| Crystal | Space group | Case | experiment | Method | Theoretical band gap Eg [eV] |
|---|---|---|---|---|---|
| Bi₃SbS₂Te₄ | Cm | - | - | rVV10 | 0.31 |
| SrGaAl | P-6m2 | (11-20)-oriented surface, 8.7 Å slab | - | DFT-PBEsol | 0.00 |
| CdZnO₂ | P3m1 | (11-20)-oriented surface, 6.9 Å slab | - | DFT-HSE06 | 2.23 |
| HfTiO₄ | I-4m2 | - | HfTiO4 (orthorhombic, Pbcn): optical gap = 3.42 eV (film, annealed, indirect allowed transition, XPS Hf:Ti 0.38:0.62, optical absorption) | LAK | 2.85 |